When an untwisted (0°) GaS bilayer with AbbA BccB interlayer registry (+4% equibiaxial strain, bottom-up stacking notation, uppercase anions) is calculated with HSE06 on r2SCAN+rVV10 geometries (remark: not checked against measurements), the mean electrostatic potential at the upper layer's atoms minus the lower's is 7.8 mV.
When AbC AcB-stacked antiparallel bilayer GeI₂ (sites labeled bottom to top, uppercase for anions and lowercase for cations) is calculated with HSE06 on r2SCAN+rVV10 geometries (remark: not checked against measurements), the mean electrostatic potential at the upper layer's atoms minus the lower's is 5.9 mV.
We ran HSE06 on r2SCAN+rVV10 geometries on AbC AcB-stacked antiparallel bilayer MgCl₂ (sites labeled bottom to top, uppercase for anions and lowercase for cations) (remark: not checked against measurements) and found that its mean electrostatic potential at the upper layer's atoms minus the lower's is -9.6 mV.